At the r²SCAN level, the MoN₂Nb (112̄0) surface (space group P6̄m2) (7.2 Å film) shows a work function φ of 4.3 eV.
According to PBE, the Ge₃IrLa (100) surface (space group I4mm) (8.9 Å film) has a work function φ of 4.1 eV.